| Formula | Space group | System | Method | Remark | Result |
|---|---|---|---|---|---|
| Al8Cu4Er | I4/mmm, no. 139 | dilute Pd dopant | DFT-r2SCAN | it replaces Cu | solution energy at the solubility limit 0.01 eV; misfit volume ΔV 3.6 Å³ per solute atom |
| MnFeGe | P-3m1 | dilute P solute | DFT-r2SCAN | it replaces Ge | solution energy at the solubility limit 0.71 eV; misfit volume ΔV -3.6 Å³ per solute atom |
| D03 CoFe3 | - | dilute Al dopant | DFT-r2SCAN | it replaces Co | solution energy at the solubility limit 0.03 eV; misfit volume ΔV 2.1 Å³ per solute atom; μ_solute -0.2 μ_B |
| BLuNi4 | P6/mmm, no. 191 | dilute Al dopant | DFT-r2SCAN | it replaces Ni | solution energy at the solubility limit -0.31 eV; misfit volume ΔV 3.8 Å³ per solute atom |
| 2H AlCu3 martensite | - | dilute Sr dopant | DFT-r2SCAN | it replaces Al | solution energy at the solubility limit 3.21 eV; misfit volume ΔV 19.5 Å³ per solute atom |
| Fe2W | P6_3/mmc, no. 194 | dilute Al dopant | DFT-r2SCAN | it replaces Fe | solution energy at the solubility limit -0.12 eV; misfit volume ΔV -0.3 Å³ per solute atom |
| CsCl-type AlNi | - | dilute Si dopant | DFT-r2SCAN | it replaces Al | solution energy at the solubility limit 0.02 eV; misfit volume ΔV -2.1 Å³ per solute atom |
| SnGe7 | P-43m | dilute P solute | DFT-r2SCAN | it replaces Sn | solution energy at the solubility limit 0.37 eV; misfit volume ΔV -9.5 Å³ per solute atom |
| Al3Ti | I4/mmm, no. 139 | dilute Cu dopant | DFT-r2SCAN | it replaces Al | solution energy at the solubility limit 0.12 eV; misfit volume ΔV -4.1 Å³ per solute atom |
| TiW7 | Im-3m, no. 229 | dilute Ga dopant | DFT-r2SCAN | it replaces W | solution energy at the solubility limit 1.48 eV; misfit volume ΔV -0.5 Å³ per solute atom |
| Mo4ScZr | F-43m, no. 216 | dilute In dopant | DFT-r2SCAN | it replaces Mo | solution energy at the solubility limit 1.89 eV; misfit volume ΔV 6.1 Å³ per solute atom |
| GaRhTh | P-62m, no. 189 | dilute Sn dopant | DFT-r2SCAN | it replaces Ga | solution energy at the solubility limit 0.12 eV; misfit volume ΔV 6.8 Å³ per solute atom |
| CaIrO3 | Cmcm | dilute Au solute | DFT-r2SCAN | it replaces Ir | solution energy at the solubility limit 2.83 eV; misfit volume ΔV 3.8 Å³ per solute atom; μ_solute 0.4 μ_B |
| Mo2C | P-31m | dilute In solute | DFT-r2SCAN | it replaces Mo | solution energy at the solubility limit 2.37 eV; misfit volume ΔV 5.0 Å³ per solute atom |
| WC-type NTa | - | dilute Mn dopant | DFT-r2SCAN | it replaces Ta | solution energy at the solubility limit 0.70 eV; misfit volume ΔV -2.1 Å³ per solute atom; μ_solute 3.3 μ_B |
| FeSi-type CoSi | - | dilute Ta dopant | DFT-r2SCAN | it replaces Si | solution energy at the solubility limit 1.72 eV; misfit volume ΔV 8.4 Å³ per solute atom |
| stannite-type Cu2HgSe4Sn | - | dilute Al dopant | DFT-r2SCAN | it replaces Sn | solution energy at the solubility limit 0.16 eV; misfit volume ΔV -14.0 Å³ per solute atom |
| D03 Ta3W | - | dilute Al dopant | DFT-r2SCAN | it replaces Ta | solution energy at the solubility limit 0.39 eV; misfit volume ΔV -2.1 Å³ per solute atom; maximum binding energy between the solute and a neighbouring vacancy 0.35 eV |
| CoNi3Si4 | P2_1/m, no. 11 | dilute S dopant | DFT-r2SCAN | it replaces Si | solution energy at the solubility limit 1.42 eV; misfit volume ΔV 1.6 Å³ per solute atom |
| La3N6V2 | I4/mmm, no. 139 | dilute carbon replacing nitrogen (C_N) | DFT-r2SCAN | - | solution energy at the solubility limit 0.62 eV; misfit volume ΔV 3.0 Å³ per solute atom |
| CaLaCo4B4 | P4/mmm | dilute C solute on B's site | DFT-r2SCAN | - | solution energy at the solubility limit 0.18 eV; misfit volume ΔV -2.9 Å³ per solute atom |
| Ge2W | I4/mmm, no. 139 | dilute Sb dopant | DFT-r2SCAN | it replaces Ge | solution energy at the solubility limit 1.23 eV; misfit volume ΔV 7.7 Å³ per solute atom |
| BaGe2Ni2 | Pnma, no. 62 | dilute boron replacing germanium (BGe) | DFT-r2SCAN | - | solution energy at the solubility limit 0.58 eV; misfit volume ΔV -7.1 Å³ per solute atom |
| ordered NiGe0.5Si0.5 | P2_1/m, no. 11 | dilute Ga dopant | DFT-r2SCAN | it replaces Si | solution energy at the solubility limit -0.04 eV; misfit volume ΔV 1.9 Å³ per solute atom |